Relaxed structures from a DFT study of an adlayer of acac on Rh(100)

They can include metastable forms and reference structures, such as a clean host or a free molecule. Learned potentials proposed many of the starting structures, and made any amorphous part.

A slab (C35H49O14Rh125), relaxed in rev-vdW-DF2 with the first 75 atoms held:
223
Lattice="13.4753 0 0 0 13.4753 0 0 0 27.5" pbc="T T F"
Rh 0 0 6
Rh 2.695 0 6
Rh 5.39 0 6
Rh 8.085 0 6
Rh 10.78 0 6
Rh 0 2.695 6
Rh 2.695 2.695 6
Rh 5.39 2.695 6
Rh 8.085 2.695 6
Rh 10.78 2.695 6
Rh 0 5.39 6
Rh 2.695 5.39 6
Rh 5.39 5.39 6
Rh 8.085 5.39 6
Rh 10.78 5.39 6
Rh 0 8.085 6
Rh 2.695 8.085 6
Rh 5.39 8.085 6
Rh 8.085 8.085 6
Rh 10.78 8.085 6
Rh 0 10.78 6
Rh 2.695 10.78 6
Rh 5.39 10.78 6
Rh 8.085 10.78 6
Rh 10.78 10.78 6
Rh 1.348 1.348 7.906
Rh 4.043 1.348 7.906
Rh 6.738 1.348 7.906
Rh 9.433 1.348 7.906
Rh 12.128 1.348 7.906
Rh 1.348 4.043 7.906
Rh 4.043 4.043 7.906
Rh 6.738 4.043 7.906
Rh 9.433 4.043 7.906
Rh 12.128 4.043 7.906
Rh 1.348 6.738 7.906
Rh 4.043 6.738 7.906
Rh 6.738 6.738 7.906
Rh 9.433 6.738 7.906
Rh 12.128 6.738 7.906
Rh 1.348 9.433 7.906
Rh 4.043 9.433 7.906
Rh 6.738 9.433 7.906
Rh 9.433 9.433 7.906
Rh 12.128 9.433 7.906
Rh 1.348 12.128 7.906
Rh 4.043 12.128 7.906
Rh 6.738 12.128 7.906
Rh 9.433 12.128 7.906
Rh 12.128 12.128 7.906
Rh 0 0 9.811
Rh 2.695 0 9.811
Rh 5.39 0 9.811
Rh 8.085 0 9.811
Rh 10.78 0 9.811
Rh 0 2.695 9.811
Rh 2.695 2.695 9.811
Rh 5.39 2.695 9.811
Rh 8.085 2.695 9.811
Rh 10.78 2.695 9.811
Rh 0 5.39 9.811
Rh 2.695 5.39 9.811
Rh 5.39 5.39 9.811
Rh 8.085 5.39 9.811
Rh 10.78 5.39 9.811
Rh 0 8.085 9.811
Rh 2.695 8.085 9.811
Rh 5.39 8.085 9.811
Rh 8.085 8.085 9.811
Rh 10.78 8.085 9.811
Rh 0 10.78 9.811
Rh 2.695 10.78 9.811
Rh 5.39 10.78 9.811
Rh 8.085 10.78 9.811
Rh 10.78 10.78 9.811
Rh 6.722 1.345 11.703
Rh 9.44 1.401 11.719
Rh 12.137 1.356 11.69
Rh 6.729 4.041 11.719
Rh 12.126 4.037 11.719
Rh 4.018 6.726 11.713
Rh 6.74 6.729 11.708
Rh 4.02 9.422 11.711
Rh 6.743 9.424 11.699
Rh 9.432 9.434 11.704
Rh 12.132 9.432 11.749
Rh 1.356 12.116 11.726
Rh 4.073 12.116 11.729
Rh 6.76 12.112 11.712
Rh 9.418 12.136 11.7
Rh 12.128 12.117 11.697
Rh 1.372 1.341 11.751
Rh 4.04 1.331 11.758
Rh 1.364 4.038 11.776
Rh 4.044 4.005 11.758
Rh 9.402 4.07 11.755
Rh 9.429 6.75 11.769
Rh 1.365 6.761 11.761
Rh 12.102 6.753 11.75
Rh 1.306 9.423 11.763
Rh 8.109 0.022 13.52
Rh 10.782 0.026 13.492
Rh 13.451 5.375 13.538
Rh 5.364 8.067 13.492
Rh 10.858 10.855 13.533
Rh 10.798 2.636 13.562
Rh 0.013 2.661 13.595
Rh 5.363 2.659 13.587
Rh 8.163 2.679 13.645
Rh 2.692 5.41 13.63
Rh 5.377 5.351 13.57
Rh 8.05 5.422 13.618
Rh 8.023 8.053 13.621
Rh 5.389 10.737 13.566
Rh 2.695 10.781 13.571
Rh 13.468 10.786 13.634
Rh 8.122 10.866 13.612
Rh 2.711 13.458 13.615
Rh 5.404 13.463 13.598
Rh 13.427 13.459 13.559
Rh 2.727 2.674 13.68
Rh 10.771 5.553 13.691
Rh 2.699 8.115 13.653
Rh 13.429 8.07 13.653
Rh 10.659 8.237 13.725
H 5.416 6.508 15.013
O 9.609 10.618 15.135
H 3.968 10.714 15.068
O 10.864 4.029 15.175
O 6.863 10.377 15.224
H 0.751 0.062 15.274
O 6.803 2.538 15.324
C 9.754 9.274 15.463
C 7.977 0.344 15.58
C 7.9 1.847 15.616
O 13.017 2.3 15.641
C 12.98 5.253 15.563
C 8.463 8.57 15.645
O 2.302 2.821 15.674
C 11.482 5.098 15.669
O 7.722 5.408 15.681
C 5.368 5.535 15.732
O 3.009 5.589 15.695
O 13.387 7.62 15.742
O 2.761 8.458 15.735
C 7.151 9.16 15.678
C 2.982 10.814 15.721
O 13.327 11.091 15.721
O 5.703 13.069 15.661
O 2.878 13.169 15.677
C 13.185 13.443 15.756
H 8.926 0.032 16.041
H 0.008 4.355 15.959
H 4.445 1.33 16.245
H 8.542 7.649 16.231
H 5.112 8.641 16.234
C 6.856 13.083 16.161
C 12.774 1.238 16.29
C 13.445 6.474 16.25
C 2.573 9.586 16.311
C 6.637 5.312 16.351
C 4.078 5.497 16.371
H 11.708 9.543 16.36
C 2.945 12.106 16.361
C 13.006 12.151 16.351
H 4.82 3.026 16.466
H 8.853 3.551 16.523
H 9.814 2.056 16.557
C 10.721 9.148 16.625
C 8.804 2.468 16.65
H 9.724 5.79 16.72
C 6.127 8.646 16.658
C 2.793 2.51 16.839
C 4.25 2.19 16.897
C 10.785 5.591 16.919
H 10.822 8.108 16.933
H 6.376 7.645 17.02
H 7.961 11.694 17.348
H 11.265 6.472 17.351
H 0.847 9.035 17.374
H 6.132 9.336 17.523
H 10.314 9.723 17.48
C 7.087 12.357 17.456
C 12.088 1.444 17.614
H 0.878 2.754 17.625
C 1.811 9.508 17.606
H 8.42 2.224 17.661
H 11.721 2.477 17.654
H 10.851 4.785 17.674
C 0.472 6.366 17.664
H 1.505 6.734 17.687
H 6.204 11.77 17.735
C 12.474 11.925 17.744
H 11.246 0.755 17.759
C 6.858 4.997 17.813
H 11.38 12.069 17.755
C 3.124 12.335 17.842
H 4.623 1.975 17.904
C 1.903 2.519 17.91
C 3.88 5.427 17.864
H 7.935 4.984 18.009
H 0.435 5.334 18.037
H 12.676 10.889 18.035
H 3.867 13.136 17.95
H 6.451 4.005 18.064
H 2.829 5.22 18.077
H 1.623 10.476 18.072
H 4.476 4.639 18.331
H 4.171 6.388 18.324
H 13.351 7.018 18.321
H 2.35 8.859 18.316
H 2.192 12.705 18.301
H 7.321 13.083 18.253
H 12.799 1.315 18.45
H 3.471 11.445 18.377
H 6.385 5.735 18.475
H 12.912 12.613 18.478
C 2.029 2.169 19.299
H 3.858 1.071 19.758
H 4.066 2.836 19.782
O 0.995 1.987 19.98
C 3.366 2.021 20.018
H 3.164 2.015 21.096

A slab (C35H49O14Rh125), relaxed in rev-vdW-DF2 with the first 75 atoms held:
223
Lattice="13.4753 0 0 0 13.4753 0 0 0 27.5" pbc="T T F"
Rh 0 0 6
Rh 2.695 0 6
Rh 5.39 0 6
Rh 8.085 0 6
Rh 10.78 0 6
Rh 0 2.695 6
Rh 2.695 2.695 6
Rh 5.39 2.695 6
Rh 8.085 2.695 6
Rh 10.78 2.695 6
Rh 0 5.39 6
Rh 2.695 5.39 6
Rh 5.39 5.39 6
Rh 8.085 5.39 6
Rh 10.78 5.39 6
Rh 0 8.085 6
Rh 2.695 8.085 6
Rh 5.39 8.085 6
Rh 8.085 8.085 6
Rh 10.78 8.085 6
Rh 0 10.78 6
Rh 2.695 10.78 6
Rh 5.39 10.78 6
Rh 8.085 10.78 6
Rh 10.78 10.78 6
Rh 1.348 1.348 7.906
Rh 4.043 1.348 7.906
Rh 6.738 1.348 7.906
Rh 9.433 1.348 7.906
Rh 12.128 1.348 7.906
Rh 1.348 4.043 7.906
Rh 4.043 4.043 7.906
Rh 6.738 4.043 7.906
Rh 9.433 4.043 7.906
Rh 12.128 4.043 7.906
Rh 1.348 6.738 7.906
Rh 4.043 6.738 7.906
Rh 6.738 6.738 7.906
Rh 9.433 6.738 7.906
Rh 12.128 6.738 7.906
Rh 1.348 9.433 7.906
Rh 4.043 9.433 7.906
Rh 6.738 9.433 7.906
Rh 9.433 9.433 7.906
Rh 12.128 9.433 7.906
Rh 1.348 12.128 7.906
Rh 4.043 12.128 7.906
Rh 6.738 12.128 7.906
Rh 9.433 12.128 7.906
Rh 12.128 12.128 7.906
Rh 0 0 9.811
Rh 2.695 0 9.811
Rh 5.39 0 9.811
Rh 8.085 0 9.811
Rh 10.78 0 9.811
Rh 0 2.695 9.811
Rh 2.695 2.695 9.811
Rh 5.39 2.695 9.811
Rh 8.085 2.695 9.811
Rh 10.78 2.695 9.811
Rh 0 5.39 9.811
Rh 2.695 5.39 9.811
Rh 5.39 5.39 9.811
Rh 8.085 5.39 9.811
Rh 10.78 5.39 9.811
Rh 0 8.085 9.811
Rh 2.695 8.085 9.811
Rh 5.39 8.085 9.811
Rh 8.085 8.085 9.811
Rh 10.78 8.085 9.811
Rh 0 10.78 9.811
Rh 2.695 10.78 9.811
Rh 5.39 10.78 9.811
Rh 8.085 10.78 9.811
Rh 10.78 10.78 9.811
Rh 6.734 1.344 11.715
Rh 1.401 1.369 11.732
Rh 9.47 1.373 11.745
Rh 12.117 1.377 11.72
Rh 4.054 4.017 11.747
Rh 6.727 4.029 11.731
Rh 12.136 4.04 11.716
Rh 9.41 4.063 11.741
Rh 4.006 6.742 11.708
Rh 6.727 6.724 11.701
Rh 9.417 6.746 11.745
Rh 1.35 6.766 11.745
Rh 12.108 6.754 11.728
Rh 4.017 9.441 11.692
Rh 6.749 9.427 11.699
Rh 12.12 9.42 11.701
Rh 1.383 12.119 11.707
Rh 4.061 12.132 11.722
Rh 6.755 12.107 11.712
Rh 9.42 12.119 11.733
Rh 12.109 12.12 11.7
Rh 4.06 1.332 11.76
Rh 1.369 4.044 11.772
Rh 1.309 9.437 11.759
Rh 9.475 9.418 11.789
Rh 0.037 0.03 13.472
Rh 8.1 0.014 13.526
Rh 5.373 8.085 13.479
Rh 5.353 10.752 13.523
Rh 8.13 2.642 13.604
Rh 0.029 2.684 13.602
Rh 2.651 2.708 13.648
Rh 10.779 2.714 13.624
Rh 0.003 5.38 13.571
Rh 2.69 5.392 13.61
Rh 5.345 5.371 13.564
Rh 8.04 5.403 13.621
Rh 10.753 5.407 13.567
Rh 8.034 8.025 13.577
Rh 0.018 8.09 13.591
Rh 2.704 8.122 13.616
Rh 0.026 10.811 13.557
Rh 8.04 10.823 13.619
Rh 10.846 10.794 13.616
Rh 10.877 13.449 13.642
Rh 2.706 13.463 13.623
Rh 5.395 13.463 13.596
Rh 5.424 2.67 13.652
Rh 2.658 10.79 13.696
Rh 10.632 8.131 13.884
H 5.383 6.642 14.937
O 9.457 10.504 15.101
O 12.166 11.309 15.15
O 12.27 7.726 15.301
O 6.798 10.373 15.34
C 11.888 12.651 15.424
C 7.848 0.452 15.542
O 3.518 2.514 15.508
O 6.389 2.457 15.502
O 10.923 3.523 15.486
C 12.563 5.294 15.468
C 9.603 9.19 15.527
C 13.175 13.414 15.488
C 7.614 1.959 15.601
C 11.132 4.838 15.578
O 2.926 5.779 15.622
C 8.29 8.484 15.635
O 2.884 8.624 15.597
C 3.486 10.966 15.623
O 13.303 2.318 15.682
O 7.591 5.391 15.659
C 5.267 5.685 15.693
C 12.931 6.662 15.74
C 2.5 9.898 15.719
O 5.632 13.066 15.665
C 7.053 9.196 15.835
H 4.529 10.646 15.769
O 2.738 13.238 15.781
H 0.49 12.765 15.898
H 8.81 0.249 16.014
H 13.206 4.574 15.998
H 0.392 9.552 16.099
C 6.798 13.126 16.142
C 13.219 1.21 16.241
H 8.357 7.555 16.208
C 6.507 5.42 16.334
C 3.979 5.781 16.326
C 3.183 12.218 16.345
H 1.524 3.783 16.432
H 10.016 12.203 16.392
H 1.335 7.415 16.52
H 5.04 8.65 16.465
C 1.242 10.096 16.53
H 8.481 3.649 16.627
H 0.961 11.152 16.622
C 10.936 12.759 16.601
H 9.474 2.191 16.705
C 8.446 2.566 16.715
H 9.337 5.41 16.655
C 10.42 5.481 16.749
H 11.395 9.652 16.673
H 10.711 0.334 16.836
C 3.252 2.663 16.773
H 10.705 6.532 16.834
C 10.4 9.22 16.83
C 0.411 6.931 16.864
C 6.064 8.721 16.866
H 4.897 1.35 17.072
C 2.142 3.357 17.222
H 6.362 7.758 17.288
H 10.499 8.228 17.279
H 8.003 11.833 17.347
H 0.638 6.001 17.397
C 7.09 12.44 17.447
H 1.42 9.697 17.547
H 9.845 9.859 17.542
H 11.405 12.295 17.491
H 13.376 7.619 17.56
C 13.277 1.169 17.737
C 4.279 2.018 17.676
H 7.969 2.293 17.678
H 10.756 4.957 17.664
H 6.057 9.465 17.684
C 6.686 5.174 17.815
C 3.764 6.017 17.799
H 6.259 11.796 17.756
C 3.337 12.221 17.844
H 0.874 1.133 18.002
H 2.695 6.145 17.989
H 12.792 0.277 18.149
H 4.938 2.777 18.125
H 6.236 4.211 18.098
H 7.754 5.132 18.052
H 4.298 6.927 18.118
H 4.279 12.722 18.108
H 12.868 2.092 18.17
H 3.357 11.2 18.247
H 7.286 13.199 18.226
H 2.517 12.79 18.307
H 4.128 5.179 18.406
H 6.218 5.952 18.429
H 3.808 1.469 18.499
C 1.664 3.626 18.547
O 0.591 4.254 18.706
C 2.385 3.172 19.811
H 3.456 3.419 19.813
H 2.305 2.08 19.94
H 1.896 3.655 20.665

A slab (C35H49O14Rh125), relaxed in rev-vdW-DF2 with the first 75 atoms held:
223
Lattice="13.4753 0 0 0 13.4753 0 0 0 27.5" pbc="T T F"
Rh 0 0 6
Rh 2.695 0 6
Rh 5.39 0 6
Rh 8.085 0 6
Rh 10.78 0 6
Rh 0 2.695 6
Rh 2.695 2.695 6
Rh 5.39 2.695 6
Rh 8.085 2.695 6
Rh 10.78 2.695 6
Rh 0 5.39 6
Rh 2.695 5.39 6
Rh 5.39 5.39 6
Rh 8.085 5.39 6
Rh 10.78 5.39 6
Rh 0 8.085 6
Rh 2.695 8.085 6
Rh 5.39 8.085 6
Rh 8.085 8.085 6
Rh 10.78 8.085 6
Rh 0 10.78 6
Rh 2.695 10.78 6
Rh 5.39 10.78 6
Rh 8.085 10.78 6
Rh 10.78 10.78 6
Rh 1.348 1.348 7.906
Rh 4.043 1.348 7.906
Rh 6.738 1.348 7.906
Rh 9.433 1.348 7.906
Rh 12.128 1.348 7.906
Rh 1.348 4.043 7.906
Rh 4.043 4.043 7.906
Rh 6.738 4.043 7.906
Rh 9.433 4.043 7.906
Rh 12.128 4.043 7.906
Rh 1.348 6.738 7.906
Rh 4.043 6.738 7.906
Rh 6.738 6.738 7.906
Rh 9.433 6.738 7.906
Rh 12.128 6.738 7.906
Rh 1.348 9.433 7.906
Rh 4.043 9.433 7.906
Rh 6.738 9.433 7.906
Rh 9.433 9.433 7.906
Rh 12.128 9.433 7.906
Rh 1.348 12.128 7.906
Rh 4.043 12.128 7.906
Rh 6.738 12.128 7.906
Rh 9.433 12.128 7.906
Rh 12.128 12.128 7.906
Rh 0 0 9.811
Rh 2.695 0 9.811
Rh 5.39 0 9.811
Rh 8.085 0 9.811
Rh 10.78 0 9.811
Rh 0 2.695 9.811
Rh 2.695 2.695 9.811
Rh 5.39 2.695 9.811
Rh 8.085 2.695 9.811
Rh 10.78 2.695 9.811
Rh 0 5.39 9.811
Rh 2.695 5.39 9.811
Rh 5.39 5.39 9.811
Rh 8.085 5.39 9.811
Rh 10.78 5.39 9.811
Rh 0 8.085 9.811
Rh 2.695 8.085 9.811
Rh 5.39 8.085 9.811
Rh 8.085 8.085 9.811
Rh 10.78 8.085 9.811
Rh 0 10.78 9.811
Rh 2.695 10.78 9.811
Rh 5.39 10.78 9.811
Rh 8.085 10.78 9.811
Rh 10.78 10.78 9.811
Rh 1.331 1.344 11.733
Rh 9.452 1.333 11.686
Rh 6.752 1.373 11.722
Rh 12.133 1.387 11.743
Rh 9.425 4.042 11.691
Rh 6.716 4.072 11.744
Rh 12.173 4.057 11.728
Rh 1.357 6.723 11.696
Rh 4.049 6.751 11.749
Rh 9.414 6.758 11.728
Rh 12.162 6.758 11.733
Rh 1.332 9.432 11.681
Rh 4.07 9.447 11.715
Rh 6.746 9.433 11.747
Rh 1.327 12.14 11.71
Rh 4.044 12.142 11.7
Rh 6.735 12.117 11.71
Rh 9.435 12.098 11.726
Rh 12.121 12.118 11.714
Rh 4.02 1.331 11.764
Rh 1.351 4.025 11.757
Rh 4.061 3.996 11.768
Rh 6.73 6.733 11.764
Rh 9.447 9.427 11.779
Rh 12.088 9.43 11.751
Rh 10.813 5.39 13.493
Rh 2.709 10.795 13.508
Rh 13.462 13.436 13.543
Rh 8.094 13.461 13.477
Rh 5.373 0.009 13.592
Rh 2.784 2.678 13.626
Rh 5.413 2.672 13.629
Rh 8.073 2.682 13.561
Rh 10.733 2.718 13.553
Rh 13.472 2.668 13.649
Rh 0.031 5.39 13.617
Rh 2.713 5.374 13.577
Rh 2.702 8.136 13.562
Rh 5.368 8.092 13.585
Rh 13.428 8.081 13.553
Rh 0.078 10.726 13.625
Rh 5.375 10.816 13.611
Rh 8.082 10.773 13.607
Rh 10.807 10.798 13.637
Rh 2.685 13.448 13.611
Rh 10.724 0.019 13.659
Rh 5.404 5.391 13.66
Rh 8.182 5.353 13.666
Rh 8.054 8.059 13.675
Rh 10.759 8.056 13.651
H 6.724 13.266 14.844
H 2.918 6.7 14.941
O 1.252 8.539 15.117
O 9.295 3.171 15.168
O 1.638 2.726 15.349
C 9.144 4.535 15.444
C 0.967 9.875 15.405
C 11.811 0.189 15.512
O 12.305 2.518 15.51
C 10.522 5.17 15.518
C 2.258 10.649 15.525
H 12.852 13.216 15.465
O 6.059 2.308 15.635
O 10.938 11.409 15.59
O 5.053 5.385 15.733
O 0.346 5.796 15.663
C 2.719 5.776 15.692
O 10.834 7.557 15.744
O 5.37 8.277 15.665
O 8.019 10.59 15.701
O 5.329 11.136 15.687
C 10.717 12.721 15.691
O 2.18 13.05 15.658
C 5.83 13.439 15.699
C 7.801 8.199 15.776
H 11.235 4.409 15.883
H 3.033 10.004 15.988
C 11.812 1.526 16.115
H 8.635 12.512 16.115
C 8.364 9.504 16.229
C 2.196 11.943 16.24
H 9.233 0.712 16.317
C 6.078 1.234 16.32
C 1.419 5.956 16.319
C 10.785 6.419 16.268
H 8.376 7.414 16.286
C 6.407 8.145 16.336
H 12.568 9.295 16.297
H 7.207 4.271 16.38
C 3.937 5.462 16.359
C 5.56 12.199 16.352
H 3.972 2.817 16.485
C 13.419 9.951 16.527
C 9.475 13.126 16.454
H 3.397 1.159 16.558
C 1.882 2.648 16.633
C 8.19 4.698 16.616
H 13.026 10.966 16.663
H 8.057 5.749 16.895
C 3.245 2.16 16.984
H 0.081 3.616 17.041
H 10.283 9.853 17.052
H 10.257 2.222 17.393
C 9.28 9.579 17.418
C 11.273 1.803 17.491
C 0.922 3.114 17.519
H 8.613 4.166 17.493
H 0.41 9.61 17.473
H 9.617 12.924 17.534
C 11.071 6.3 17.739
C 1.236 6.479 17.721
H 0.407 7.198 17.69
C 2.111 11.973 17.745
C 6.456 1.428 17.771
C 4.026 5.174 17.841
C 6.247 7.954 17.822
C 5.55 11.993 17.85
H 6.87 2.437 17.885
H 11.838 5.532 17.925
H 11.893 2.562 17.985
H 4.923 4.571 18.034
H 9.331 8.64 17.981
H 1.059 12.134 18.035
H 7.198 0.689 18.102
H 11.222 0.9 18.112
H 3.442 2.156 18.058
H 6.517 6.918 18.086
H 2.132 6.99 18.092
H 5.205 8.137 18.112
H 8.951 10.4 18.074
H 5.103 11.014 18.065
H 2.691 12.817 18.142
H 3.135 4.651 18.209
H 11.396 7.261 18.158
H 2.447 11.03 18.197
H 6.586 11.993 18.229
H 10.163 5.957 18.266
H 5.578 1.343 18.43
H 0.952 5.679 18.423
H 4.115 6.115 18.405
H 6.916 8.62 18.386
H 5.001 12.772 18.393
C 0.835 3.102 18.951
H 2.006 1.311 19.44
O 13.401 3.76 19.509
C 1.771 2.303 19.849
H 2.72 2.842 20.003
H 1.286 2.195 20.827

A slab (C40H56O16Rh125), relaxed in rev-vdW-DF2 with the first 75 atoms held:
237
Lattice="13.4753 0 0 0 13.4753 0 0 0 27.5" pbc="T T F"
Rh 0 0 6
Rh 2.695 0 6
Rh 5.39 0 6
Rh 8.085 0 6
Rh 10.78 0 6
Rh 0 2.695 6
Rh 2.695 2.695 6
Rh 5.39 2.695 6
Rh 8.085 2.695 6
Rh 10.78 2.695 6
Rh 0 5.39 6
Rh 2.695 5.39 6
Rh 5.39 5.39 6
Rh 8.085 5.39 6
Rh 10.78 5.39 6
Rh 0 8.085 6
Rh 2.695 8.085 6
Rh 5.39 8.085 6
Rh 8.085 8.085 6
Rh 10.78 8.085 6
Rh 0 10.78 6
Rh 2.695 10.78 6
Rh 5.39 10.78 6
Rh 8.085 10.78 6
Rh 10.78 10.78 6
Rh 1.348 1.348 7.906
Rh 4.043 1.348 7.906
Rh 6.738 1.348 7.906
Rh 9.433 1.348 7.906
Rh 12.128 1.348 7.906
Rh 1.348 4.043 7.906
Rh 4.043 4.043 7.906
Rh 6.738 4.043 7.906
Rh 9.433 4.043 7.906
Rh 12.128 4.043 7.906
Rh 1.348 6.738 7.906
Rh 4.043 6.738 7.906
Rh 6.738 6.738 7.906
Rh 9.433 6.738 7.906
Rh 12.128 6.738 7.906
Rh 1.348 9.433 7.906
Rh 4.043 9.433 7.906
Rh 6.738 9.433 7.906
Rh 9.433 9.433 7.906
Rh 12.128 9.433 7.906
Rh 1.348 12.128 7.906
Rh 4.043 12.128 7.906
Rh 6.738 12.128 7.906
Rh 9.433 12.128 7.906
Rh 12.128 12.128 7.906
Rh 0 0 9.811
Rh 2.695 0 9.811
Rh 5.39 0 9.811
Rh 8.085 0 9.811
Rh 10.78 0 9.811
Rh 0 2.695 9.811
Rh 2.695 2.695 9.811
Rh 5.39 2.695 9.811
Rh 8.085 2.695 9.811
Rh 10.78 2.695 9.811
Rh 0 5.39 9.811
Rh 2.695 5.39 9.811
Rh 5.39 5.39 9.811
Rh 8.085 5.39 9.811
Rh 10.78 5.39 9.811
Rh 0 8.085 9.811
Rh 2.695 8.085 9.811
Rh 5.39 8.085 9.811
Rh 8.085 8.085 9.811
Rh 10.78 8.085 9.811
Rh 0 10.78 9.811
Rh 2.695 10.78 9.811
Rh 5.39 10.78 9.811
Rh 8.085 10.78 9.811
Rh 10.78 10.78 9.811
Rh 1.35 1.347 11.722
Rh 1.347 4.037 11.712
Rh 4.02 3.981 11.707
Rh 6.749 4.026 11.681
Rh 9.446 4.044 11.705
Rh 12.144 4.05 11.739
Rh 1.314 6.761 11.703
Rh 4.027 6.768 11.672
Rh 6.767 6.781 11.7
Rh 1.317 9.431 11.75
Rh 4.033 9.436 11.743
Rh 6.713 9.432 11.742
Rh 9.444 9.436 11.732
Rh 12.142 9.423 11.707
Rh 1.367 12.099 11.727
Rh 4.048 12.127 11.745
Rh 12.134 12.136 11.706
Rh 9.445 12.158 11.721
Rh 4.06 1.331 11.756
Rh 6.742 1.314 11.751
Rh 9.43 1.358 11.782
Rh 12.112 1.382 11.751
Rh 9.427 6.742 11.778
Rh 12.122 6.696 11.755
Rh 6.716 12.119 11.756
Rh 5.363 5.414 13.403
Rh 0.037 0.026 13.548
Rh 2.722 5.528 13.455
Rh 10.783 10.675 13.543
Rh 8.118 10.777 13.55
Rh 2.683 13.429 13.527
Rh 8.082 0.001 13.616
Rh 0.012 2.703 13.606
Rh 8.082 2.666 13.591
Rh 10.793 2.719 13.62
Rh 5.446 2.784 13.618
Rh 8.043 5.439 13.566
Rh 10.769 5.418 13.625
Rh 0.015 8.059 13.604
Rh 2.705 8.093 13.565
Rh 5.382 8.053 13.611
Rh 8.097 8.105 13.644
Rh 10.744 8.071 13.586
Rh 5.343 10.796 13.612
Rh 13.455 10.873 13.65
Rh 5.354 0.018 13.695
Rh 2.741 2.612 13.666
Rh 0.124 5.331 13.73
Rh 2.658 10.75 13.702
Rh 10.795 13.47 13.652
O 2.567 4.243 14.965
O 7.544 4.073 15.086
H 7.141 11.061 15.146
O 11.208 11.877 15.121
O 10.522 4.172 15.318
O 12.075 8.1 15.265
C 6.213 3.859 15.398
C 5.345 5.079 15.41
C 12.57 11.857 15.392
O 11.078 0.983 15.536
C 1.282 4.494 15.461
C 0.5 3.183 15.596
O 2.301 8.046 15.599
O 8.497 13.187 15.634
C 13.132 13.259 15.574
O 2.436 1.778 15.654
H 4.33 4.747 15.716
O 5.424 7.467 15.73
O 7.971 8.503 15.722
O 5.189 10.477 15.674
C 8.129 10.866 15.715
O 5.716 13.436 15.732
C 2.764 10.377 15.809
H 9.54 6.329 16.029
H 3.255 12.97 16.067
C 12.108 0.643 16.178
H 13.074 3.37 16.198
H 12.651 5.806 16.174
C 5.536 6.324 16.209
H 0.585 13.218 16.158
H 6.692 1.991 16.336
C 1.483 2.31 16.278
C 2.188 9.086 16.287
H 12.805 9.907 16.291
H 2.238 11.188 16.348
C 8.585 12.101 16.288
C 9.823 4.244 16.449
C 8.061 9.582 16.377
C 4.165 10.386 16.377
C 6.053 2.861 16.52
H 1.523 6.371 16.548
C 11.81 7.682 16.497
H 5.005 2.533 16.607
H 10.561 9.394 16.614
C 12.909 10.96 16.556
H 9.835 2.162 16.652
C 1.496 5.299 16.743
C 9.301 5.603 16.818
H 8.209 5.562 16.913
C 12.248 6.466 16.95
H 0.443 11.183 16.904
C 5.148 13.34 16.884
C 3.793 13.05 17.019
C 9.588 3.092 17.162
H 2.48 5.003 17.15
C 10.938 8.612 17.285
H 12.23 11.195 17.398
H 6.363 3.312 17.482
H 0.741 5.061 17.494
H 0.582 8.401 17.521
C 12.152 0.987 17.639
C 1.554 8.904 17.644
C 9.204 12.232 17.65
H 7.075 0.371 17.702
C 5.614 6.194 17.709
H 10.097 8.058 17.714
H 10.141 11.654 17.694
H 12.242 2.076 17.784
C 1.555 2.291 17.783
H 9.71 5.954 17.772
C 4.393 10.085 17.837
H 4.581 9.001 17.932
C 7.976 9.424 17.878
H 9.398 13.292 17.851
H 6.243 5.349 18.016
C 6.089 0.056 18.052
H 11.188 0.719 18.096
H 2.562 2.633 18.073
H 4.595 5.986 18.082
H 7.793 8.367 18.11
H 11.482 9.094 18.11
O 1.803 12.458 18.057
H 12.966 0.464 18.152
H 1.444 1.264 18.153
H 0.796 2.932 18.244
H 5.974 7.124 18.165
H 2.183 8.216 18.233
H 1.431 9.846 18.189
H 5.288 10.613 18.183
C 3 12.845 18.182
C 12.137 5.889 18.271
H 7.157 10.036 18.28
O 12.342 4.671 18.442
H 8.893 9.744 18.384
H 8.539 11.865 18.441
C 9.077 2.904 18.494
H 3.54 10.356 18.465
H 6.202 12.601 18.632
H 5.718 0.82 18.748
O 8.883 1.745 18.921
H 8.1 4.782 19.067
C 8.83 4.056 19.454
C 11.847 6.736 19.503
H 12.438 7.664 19.514
H 9.771 4.599 19.638
H 10.786 7.026 19.562
C 3.495 13.07 19.6
H 3.804 0.64 19.753
H 4.362 12.442 19.851
H 2.672 12.838 20.286
H 8.462 3.642 20.4
H 12.088 6.135 20.388
